Simulation summary

loss of one I atom from adsorbed AlCl2I to the Al/Ir-terminated IrAl(110) surface, leaving AlCl2* and I* by harmonic transition-state theory on r²SCAN+rVV10//rev-vdW-DF2 (remark: the same calculation in rev-vdW-DF2 missed its lab check on barriers) → log10 of the forward rate constant in s⁻¹ at 200 °C 12.4, log10 of the forward rate constant in s⁻¹ at 300 °C 12.4, log10 of the forward rate constant in s⁻¹ at 400 °C 12.4, common logarithm of the rate constant of the back reaction in s⁻¹ per site, at 300 °C and unit coverages 10.0, log10 of the reactive uptake coefficient per gas-surface collision at T = 300 °C 0.0
SiClF* dissociation to SiF* and Cl* on C54-phase TiSi2(131) with mixed Si/Ti termination (indexed with a < b < c) by harmonic transition-state theory on rev-vdW-DF2 (remark: this method missed its lab check on barriers; no saddle was found on the path) → log10 of the forward rate constant in s⁻¹ at 200 °C 13.0, log10 of the forward rate constant in s⁻¹ at 300 °C 13.1, log10 of the forward rate constant in s⁻¹ at 400 °C 13.1, common logarithm of the rate constant of the back reaction in s⁻¹ per site, at 300 °C and unit coverages 8.8
the reaction Cu(dmap)2* → Cu(CH3N(CH3)CH2CH(CH2)O)(dmap)* + H* on Al-terminated θ-CuAl2(001), dmap: 1-dimethylamino-2-propoxide by harmonic transition-state theory on RPBE//rev-vdW-DF2 (remark: a bond is so stretched that an adsorbate may be little more than its pieces) → common logarithm of the rate constant of the back reaction in s⁻¹ per site, at 300 °C and unit coverages 4.6
metal–insulator–metal stack of a-HfO2 between TiN(001) electrodes, with 5.2 more O atoms per nm², interface 1 by r²SCAN (remark: one small model of the interface; the same calculation in HSE06 failed its lab check) → SBH for electrons at the metal/oxide contact 2.38 eV
aqueous conversion of [PbCl2(H2O)] (trigonal pyramidal, singlet) to [PbCl2(H2O)2] (seesaw, singlet), balanced by liquid water by LC-ωPBE-D3(BJ)/SMD//B3LYP-D4 with no outer waters (remark: not checked against measurements) → standard ΔG at 25 °C 3.8 kJ mol⁻¹
process HF + Ge(OH)2(SiH3)2 → GeF(OH)2(SiH3) + SiH4 in the aqueous phase, undissociated molecules at 1 mol/L in pure water, no explicit solvent by ωB97M-V/C-PCM//B3LYP-D4 (remark: checked against only a few measurements) → Gibbs free energy change for the reaction at 25 °C -73.4 kJ mol⁻¹
In(CH3)3 + AlCl3 → In(CH3)2Cl + Al(CH3)Cl2 (gas-phase ligand exchange) by r²SCAN-D4//ωB97X-D3(BJ) (remark: not checked against measurements) → 298 K reaction enthalpy -28.4 kJ mol⁻¹
monoclinic (P21/c) HfO2 with Gd on 12.5% and Si on 6.25% of cation sites and compensating vacancies on 3.12% of O sites, stress-free, one quasi-random Hf26Gd4Si2O62 cell by r²SCAN+rVV10 → monoclinic β angle 100.1 degrees, volume per cation 35.35 Å^3
indium ad-atom on a free-standing single sheet of hexagonal BN by r²SCAN+rVV10 + spin-orbit coupling (remark: such values missed their lab check) → (0/+) CTL above the VBM 1.88 eV, defect level ε(+1/0) with respect to the vacuum level -4.16 eV
diamond cubic Si (Fd-3m), interstitial Mg, in its lowest form at each charge by HSE (remark: unreliable, as a carrier is only weakly bound; a charge isn't stable at this strain) → Fermi level above EV at which the stable charge state changes between +1 and 0, for a hydrostatic volume change of -1.5% 1.124 eV, (+1/0) charge transition level above the VBM at -2% biaxial strain in the (001) plane 0.944 eV, (+1/0) charge transition level above the VBM at +2% biaxial strain in the (001) plane 0.885 eV, CTL (+1/0) referenced to the valence band edge at -1% strain, uniaxial loading along [110] 1.049 eV, CTL (+1/0) referenced to the valence band edge at +1% strain, uniaxial loading along [110] 1.065 eV
Si substituting for Sc at the Σ11 (113)[1-10] symmetric tilt grain boundary in L12 Al3Sc, 1.81 solute atoms per nm² by PBEsol + Landauer transport (remark: the same calculation in r2SCAN missed its lab check on pure metals' clean boundaries; the solute changed the boundary's structure; may not be converged) → additional specific resistance due to the solute -0.24 fΩ m², RA 1.47 fΩ m², average reflection probability R 45.9 %, G/A (Landauer) 0.3116 ×10¹⁵ S/m²
gas-phase oxidative addition Pt(CH3)2(cod) + CH4 → PtH(CH3)3(cod), cod: 1,5-cyclooctadiene by PBE0-D3(BJ)//ωB97X-D3(BJ) (remark: the same calculation in ωB97M-V missed its lab check on transition metals' reaction enthalpies; the path may end in a higher isomer of the product) → 298 K reaction enthalpy 133.5 kJ mol⁻¹
H⁺ release from aqueous [Co(C4H5O6)(H2O)4]⁺ with elimination of H2O to form dissolved [Co(C4H4O6)(H2O)3], ligand, in any protonation state: L-tartrate by LC-ωPBE-D3(BJ)/SMD//B3LYP-D4 with no outer waters and a literature proton hydration energy (remark: the same calculation in ωB97M-V/SMD missed its lab check; the method's mean absolute error on like measurements is 4.1 log units) → pKa (25 °C) 0.0
gas-phase reaction AsH2Me → AsH2 + Me by PBE0-D3(BJ) → As-C bond length to the leaving ligand in the reactant 1.971 Å, total Wiberg-Mayer bond index to the leaving ligand 1.01, relaxed force constant of the breaking bond 241 N/m, Bader charge of the leaving ligand in the reactant -0.26 e, electronic dissociation energy to frozen fragments 310 kJ mol⁻¹
aqueous C5H10NO2S⁻, singlet; ligand, in any protonation state: L-methioninate by ωB97M-V/SMD//B3LYP-D4 with no outer waters → energy of the highest occupied molecular orbital -8.409 eV, energy of the lowest unoccupied molecular orbital (which may be diffuse) 1.007 eV, continuum solvation energy -296.2 kJ mol⁻¹, electric dipole moment with respect to the center of mass 12.91 D
O adsorbed on clean Ge(100)-p(2×2) with tilted dimers, 9.4 atoms/nm², reaction H2O(g) → O(surface) + H2(g), 1.28 nm² cell by rev-vdW-DF2//r²SCAN+rVV10 (remark: r2SCAN+rVV10 missed its lab check on metals; a rebuilt layer, which a real surface needn't reach) → mean reaction energy between zero coverage and this coverage -0.28 eV
Al8Mo3 (C2/m), stoichiometric crystal, cell with β = 101° by r²SCAN + transition-state theory with r²SCAN vibrations (remark: this method missed its lab check on diffusion in compounds; a lower path may exist) → diffusion activation energy Q of Al in the c direction at 300 °C (net atomic transport, not tracer) 3.29 eV, log10 D_Al (cm²/s) at 100 °C, ∥ c, net transport, not tracer -46.5, log10 D_Al (cm²/s) at 300 °C, ∥ c, net transport, not tracer -31.0, log10 D_Al (cm²/s) at 400 °C, ∥ c, net transport, not tracer -26.7, D0 of Al for net transport (not tracer), ∥ c 0.008 cm²/s, ΔV* for Al diffusion ∥ c (net transport, not tracer) 0.85 atomic volumes
aqueous conversion of [Ce(C2O4)(OH)(H2O)4] (distorted capped trigonal prismatic, doublet, ligand bound by 2 carboxyl O) to [Ce(C2O4)(OH)(H2O)5] (dodecahedral, doublet, ligand bound by 2 carboxyl O), balanced by liquid water; ligand, in any protonation state: oxalate by LC-ωPBE-D3(BJ)/SMD//B3LYP-D4 with no outer waters (remark: not checked against measurements; a structure keeps a stray imaginary mode) → standard ΔG at 25 °C 9.8 kJ mol⁻¹
atomic chlorine on the aluminum-terminated (111) facet of NiAl in the CsCl structure (one adatom per cell), 128 Å² surface cell by r²SCAN → d_Al-Cl (mean, added atom–substrate bonds) 2.13 Å
AlN, vanadium-on-Al substitution, charge +2, no free-carrier scattering, 1e20 defects/cm³, 300 K, relaxation-time approximation by HSE06 (partly with r²SCAN force constants) + T-matrix and Boltzmann transport (remark: the same calculation in r2SCAN missed its lab check on dopants that give free carriers; the defect's scattering is probably a little low) → upper cutoff frequency for 50% of the cumulative phonon thermal conductivity 3.8 THz, phonon mean-free-path threshold below which 50% of heat conduction occurs 480 nm
amorphous InGaZnO4 (cooled at 270 K/ps), Zn atom (neighbours O at 1.85, 1.88, 2.08 and 2.09 Å; nearest metal In at 3.10 Å; 2.75 Å from the defect) at interstitial H (charge +1; as a hydroxyl; nearest metals In at 2.4 Å, In at 2.6 Å, Zn at 2.8 Å, Zn at 2.8 Å and Ga at 2.8 Å) by r²SCAN (remark: such values missed their lab check; a learned potential made the glass) → nuclear quadrupole coupling constant C_Q of ⁶⁷Zn -30.4 MHz, η (EFG) 0.76
amorphous indium gallium zinc oxide with an atomic ratio of In:Ga:Zn = 5:1:6, In atom (neighbours O at 2.09, 2.09, 2.10, 2.14 and 2.34 Å; nearest metal Zn at 2.90 Å; 2.5 Å from the defect) at an O vacancy (charge +1; the missing O was bonded to 2 In and 2 Zn; nearest metals In at 2.0 Å, Zn at 2.0 Å, In at 2.5 Å, Zn at 2.7 Å and Zn at 3.1 Å) by LAK on r²SCAN geometries (remark: a learned potential made the glass; it may ionize in a larger cell; this form is never the stable one in HSE06) → spin-up minus spin-down s-electron count in the atomic PAW sphere 0.014 electrons, p-electron spin moment of the atom within its PAW sphere 0.006 electrons, d component of the site-projected spin magnetisation (PAW sphere) 0.005 electrons
amorphous In-Ga-Zn oxide (In:Ga:Zn = 5:1:3), In atom (bonded to 5 O at 2.07 to 2.23 Å), defect-free, quenched sample 2 by r²SCAN with semicore states (remark: such values missed their lab check, which had only other elements; a learned potential made the glass) → ¹¹⁵In quadrupolar coupling constant C_Q 129 MHz
an isolated pair of neutral Se and Rh atoms, lowest electronic state found, relative to the separate atoms by scalar-relativistic CCSD(T) (remark: not checked against measurements) → pair potential V(r) at r = 0.45 Å 3195.6 eV, pair potential V(r) at r = 0.5 Å 2270.7 eV, pair potential V(r) at r = 0.6 Å 1220.3 eV, pair potential V(r) at r = 0.7 Å 715.6 eV, pair potential V(r) at r = 0.8 Å 441.3 eV, pair potential V(r) at r = 0.9 Å 276.8 eV